First-principles data

Task: estimate the DFT-PBEsol result for a 4-atom Bi cluster on Si(100)-(2×1), with one H on each dimer atom (lowest form found, unreacted with the surface) (remark: the same calculation in r2SCAN+rVV10 missed its lab check; rests on an intact structure that is metastable against reacting with the surface; a cluster changed between flat and heaped in this method; the flat form isn't level).
Answer: Eb/n relative to isolated adatoms (positive = attractive) 2.02 eV and adatom detachment energy (one atom, final state an isolated adatom) 3.41 eV

Task: estimate the RPBE result for Cu_5/F-TiN(111) (full F layer on the next N sites) (most stable structure located, not reacted with the substrate) (remark: the same calculation in r2SCAN+rVV10 missed its lab check; the program warned about an electronic state; an idealized termination; the flat form isn't level).
Answer: Eb/n relative to isolated adatoms (positive = attractive) 1.52 eV, adatom detachment energy (one atom, final state an isolated adatom) 1.96 eV, energy per atom relative to the bulk metal 1.51 eV, mean adsorption energy per atom relative to free atoms (positive = exothermic) 1.53 eV and fragmentation energy into adsorbed clusters of 3 and 2 atoms 1.94 eV